Computed values

Within GAM, the (100) surface of H2V2O5 (C2/m) (17.9 Å film) is found to have a work function of 5.22 eV.
MgHgGa2Al2S6Se2 (P1) was studied in revPBE0, where its calculated band gap equals 3.64 eV.
Zr4WGe3 (I4/mcm) was studied in DFT-PBEsol, where its bulk modulus equals 157 GPa.
Within vdW-DF2, the orthorhombic KPdH (100) surface (Cmcm, no. 63) (film 13.6 angstroms in thickness) is found to have a calculated band gap of 0.37 eV.
Within HISS, the tetragonal NbPt2 (110) surface (I4/mmm, no. 139) (film 11.9 angstroms in thickness) is found to have a calculated band gap of 0.00 eV.
tetragonal ordered Hg0.75Zn0.25Se (I-42m, no. 121) was studied in DFT-PBEsol, where its energy of formation equals -0.32 eV per atom.
A V_Os[0] center (6-fold site) in MgZn2-type YbOs2 (36-atom supercell) was studied in DFT-r2SCAN, where its mean outward shift of the defect site's first shell of neighbours equals 0.003 Å and its largest shift of a host atom equals 0.043 Å.
Within DFT-r2SCAN, tetragonal VNbO4 (P-421m, no. 113) is found to have a net moment of 0.33 μB per atom.
Within DFT-r2SCAN, a Cd_Tl center in rhombohedral Li5Tl2 (R-3m, no. 166) (1 out of 8) is found to have a lattice constant a of 4.671 Å, a lattice constant c of 20.30 Å, a mean distance from the doped site to its 14 nearest neighbours of 3.074 Å and a change in volume per atom of -0.243 %.
Within MACE-MPA-0 (machine-learned potential), hexagonal Ti3Nb3GeSi2 (P-62m, no. 189) (remark: without LO-TO splitting) is found to have a top optical phonon of 390 cm⁻¹.
A V_P[0] center (site 3 of 5) in monoclinic ordered In0.4Al0.6P (Cm, no. 8) (30-atom supercell, elemental reference states) was studied in N12 (remark: doubtful: it includes the strain energy of another functional's geometry), where its defect formation energy equals 3.10 eV.
A B_C center (next to 2 Nb and 4 Zr) in orthorhombic Zr3NbC4 (Cmmm, no. 65) (4.17% B-doped) was studied in DFT-HSE06, where its density of states within about 0.4 eV of the Fermi level equals 0.168 states/eV per atom.
Se substituting for O (site 1 of 3) in K4V2O7 (C2/m) (14.3% Se) was studied in DFT-HSE06, where its calculated widest gap near the Fermi level equals 3.808 eV and its calculated gap between filled and empty levels equals 3.808 eV.
Within mBEEF, cubic Rb2MgMnF6 (Fm-3m, no. 225) is found to have a largest spin moment on one atom of 4.649 μB.
The (110) surface of Zr6C3O2 (C2/m) (9.4 Å film) was studied in DFT-HSE06 (remark: doubtful: it includes the strain energy of another functional's geometry), where its surface energy equals 2.61 J/m².
The (0001) surface of Fe2CoNi2 (R-3m) (10.1 Å film) was studied in DFT-r2SCAN, where its density of states within about 0.2 eV of the Fermi level equals 0.838 states/eV per atom, its spin polarisation near the Fermi level equals -65.99 % and its largest spin moment on one atom equals 2.894 μB.
Within rMS-RPBEl, GeSiC2 (Ama2) (remark: doubtful: it includes the strain energy of another functional's geometry) is found to have an energy of formation of 0.84 eV per atom.
Within DFT-r2SCAN, Co substituting for In in In6Ga2PtO8 (Fm-3m) (1 in 12) is found to have a lattice constant a of 9.979 Å, a mean distance from the doped site to its 5 nearest neighbours of 2.207 Å and a change in volume per atom of -1.504 %.
Within DFT-r2SCAN, the monoclinic Sr3Mg2Zn7 (100) surface (C2/m, no. 12) (film 14.0 angstroms in thickness) is found to have a density of states within about 0.2 eV of the Fermi level of 0.552 states/eV per atom.
Within DFT-PBEsol, trigonal CaMgRu2O6 (P312, no. 149) (remark: not the ground state) is found to have a net moment of 0.11 μB per atom.
Within DFT-r2SCAN, SnPbSi4Ge6 (C2) is found to have a hole mass (harmonic mean over directions) of 0.094 m_e, a shear modulus (Hill average) of 50.33 GPa, a Young's modulus (Hill average) of 121.8 GPa, an energy of mixing from SnSi2Ge3 and PbSi2Ge3 in the C2221 structure of 0.961 meV/atom, a Poisson's ratio (Hill average) of 0.211 and a longitudinal speed of sound in a polycrystal of 5.197 km/s.
Within WC, orthorhombic W2RuCuAl4 (Pmm2, no. 25) is found to have a density of states within about 0.4 eV of the Fermi level of 0.536 states/eV per atom.
P substituting for Se (site 1 of 2) in NbSe2Br2 (C2/m) (1 in 20) was studied in r2SCAN+D3(BJ), where its net spin moment of the cell equals 1 μB and its largest spin moment on one atom equals 0.349 μB.
Within DFT (LDA), LuCuPbSe3 (Cmcm) (remark: doubtful: it includes the strain energy of another functional's geometry) is found to have an energy of formation of -0.97 eV per atom.